Simulation summary

Task: estimate the RPBE-D3(0) on r2SCAN+rVV10 geometries result for one H2 molecule on free-standing graphene with a six-atom hole (one ring) (dissociated and chemisorbed) (remark: one such state, which may not be the lowest).
Answer: size of the largest atomic moment that opposes the main one (in its PAW sphere) 0.52 μB and size of the largest atomic moment (in its PAW sphere) 0.52 μB